{"compound": "TlY2AgS4", "space_group": "Cmcm", "method": "r²SCAN", "avg. Bader vol. (Tl) [Å^3]": 28.8, "avg. Bader vol. (Ag) [Å^3]": 18.8, "avg. Bader vol. (Y) [Å^3]": 14.8, "avg. Bader vol. (S) [Å^3]": 29.1}
{"compound": "SrCa3Rh8", "space_group": "R3m, rhombohedral", "method": "r²SCAN", "G-modulus [GPa]": 46.1, "E-modulus [GPa]": 124, "lateral contraction ratio ν": 0.34, "density ρ [g/cm3]": 7.95, "bulk modulus of elasticity [GPa]": 131, "universal anisotropy index A^U": 0.11}